oxygen vacancy, low-density amorphous InGaZnO4, 5.53 g/cc (168-atom model no. 2, EF = E_CBM, chemical potential from ½O2) was studied in r2SCAN (remark: a learned potential made the glass; not checked against measurements), where its min. E_f over sites (charge state +2) equals 2.21 eV and its min. E_f over sites (charge state 0) equals 2.84 eV.